DFT results

CaYFe2Ge2Si2 (space group Amm2)
functional: r²SCAN
volume: 17.6 Å³ per atom

Cr2Be17 (space group R-3m)
functional: r²SCAN
volume: 8.5 Å³ per atom